Simulation summary

At the PBEsol level, the (11-20) face of InGaSb2 in P3m1, No. 156 (d_slab = 4.5 Å) shows an electron affinity of 3.82 eV.

According to PBE, Ta2NbGe6 in C222, No. 21 (remark: doubtful: it includes the strain energy of another functional's geometry) has a formation enthalpy of -0.24 eV atom⁻¹.

According to PET-OMat-S (machine-learned potential), BeGeAs2 in I-42d, No. 122 has a formation enthalpy of -0.18 eV atom⁻¹.

According to PBE, the (010) face of ZrTiS4 in P21/m, No. 11 (d_slab = 7.5 Å) has a γ_surf of 0.45 J m-2.

At the PBE level, a neutral Zn vacancy defect (VZn) (site 4 of 4) in CdZn4S5 in Cm, No. 8 (supercell of 30 atoms) (remark: doubtful: the moment doesn't fit the electron count, so bands are partly filled on this k-mesh) shows a total magnetic moment per cell of 0.809 μB and a maximum atom-resolved spin moment of 0.105 μB.

At the rev-vdW-DF2 level, the (11-20) surface of Sn2SiGe3 in P3m1 (4.2 Å film, hydrogen-capped) shows a valence band maximum below the vacuum level of 5.10 eV.

At the PBE level, Mo substituting for V in Na3VO4 in I-42m (1 in 4) (remark: doubtful: it includes the strain energy of another functional's geometry) shows a ΔE_sub of 2.57 eV.

According to LDA, a 2D sheet of SnPtS4 in P2/m, No. 10 (2L) has an electron affinity of 5.14 eV.

At the SevenNet-0 (machine-learned potential) level, the (11-20) face of CuZnSe2 in R3m, No. 160 (d_slab = 5.9 Å) shows a γ_surf of 0.34 J m-2.

According to PBEsol, the (110) face of periclase (MgO) (d_slab = 4.5 Å) has a γ_surf of 2.45 J m-2. Measurements on MgO (Fm-3m) find a mean surface energy of 1 J/m² (298 K).

At the HSE06@PBE level, Cs2PtC2 in P-3m1, No. 164 shows a calculated minimum vertical band gap of 2.073 eV.

At the vdW-DF-C09 level, TaTiO4 in Cmmm, No. 65 shows a net magnetic moment μ of 0.11 Bohr magnetons per atom.